Computed values

LuBiSe$_3$ [P2$_1$/m, no. 11]
functional: r2SCAN+rVV10
energy of formation: -1.25 eV per atom

HfZrNi$_2$P$_2$ [P$\bar{3}$m1, no. 164]
functional: r2SCAN meta-GGA
volume: 14.5 Å³ per atom

AuIn$_3$ [Pm$\bar{3}$m, no. 221]
functional: r2SCAN meta-GGA
density: 9.00 g/cm³
energy above competing phases: 13 meV/atom
cohesive energy: 2.88 eV/atom
states at Fermi level: 0.34 per eV per atom

Y$_5$ScO$_9$ [Cm, no. 8]
functional: HSE06 hybrid DFT
theoretical least direct gap: 5.71 eV

TaSCl3 [Pc]
functional: HSE06 hybrid DFT
theoretical least direct gap: 3.16 eV

LiCaBi [Pnma, no. 62]
functional: HSE06 hybrid DFT
theoretical least direct gap: 1.10 eV

(CO$_2$)(Cl$_2$) [C2/m, no. 12]
functional: r2SCAN+D4
density: 1.87 g/cm³
energy above competing phases: 22 meV/atom

HfV2N3 [P2/c]
functional: r2SCAN meta-GGA
density: 8.84 g/cm³
energy above competing phases: 80 meV/atom
cohesive energy: 6.47 eV/atom

Zn3MnO4 [Pmn21]
functional: r2SCAN+U
volume: 12.2 Å³ per atom

WO2I2 [Imm2]
functional: r2SCAN+rVV10
volume: 24.5 Å³ per atom

FeIn$_2$O$_4$(OH) [P3m1, no. 156]
functional: r2SCAN+rVV10
volume: 11.3 Å³ per atom

Ag$_2$ZnI$_4$ [I$\bar{4}$2m, no. 121]
functional: HSEsol
theoretical band gap: 3.12 eV

UMn$_4$P$_2$ [P4$_2$/mnm, no. 136]
functional: DFT (PBE)
volume: 13.2 Å³ per atom

Ca$_3$SbN [Pm$\bar{3}$m, no. 221]
functional: DFT (PBE)
theoretical least direct gap: 0.42 eV

TlScS$_2$ [P$\bar{3}$m1, no. 164]
functional: HSE06 hybrid DFT
energy of formation: -1.50 eV per atom

half-Heusler HfIrSb [F$\bar{4}$3m, no. 216]
functional: DFT (PBE)
energy of formation: -0.89 eV per atom

EuTaO2N [Pmma]
functional: r2SCAN meta-GGA
energy of formation: -2.66 eV per atom

RbNaCu$_2$O$_4$ [Cmmm, no. 65]
functional: HSE06 hybrid DFT
bulk modulus in HSE06: 39 GPa
shear modulus in HSE06: 22 GPa
Young's modulus in HSE06: 57 GPa

Cs$_3$AuGe$_4$ [Pmmn, no. 59]
functional: HSE06 hybrid DFT
theoretical band gap: 1.32 eV

Fe$_2$MoAl [Fm$\bar{3}$m, no. 225]
functional: r2SCAN meta-GGA
largest atomic moment: 2.23 μB
magnetisation: 0.00 T
size of the spin polarisation at Fermi level: 0.0 %
lead of parallel spins over the best other order: -260 meV per magnetic atom

ScCo$_4$Cu [F$\bar{4}$3m, no. 216]
functional: r2SCAN meta-GGA
volume: 12.7 Å³ per atom

P4S3Br2 [C2]
functional: r2SCAN+D4
volume: 29.1 Å³ per atom

ZnRh$_2$Te$_4$ [C2/m, no. 12], no spin
functional: r2SCAN meta-GGA
bulk modulus: 68 GPa

MgTiNi$_2$H$_6$ [Amm2, no. 38]
functional: r2SCAN meta-GGA
remark: the magnetic order is undecided
largest atomic moment: 0.28 μB
magnetisation: 0.11 T
size of the spin polarisation at Fermi level: 24 %
lead of parallel spins over the best other order: 3 meV per magnetic atom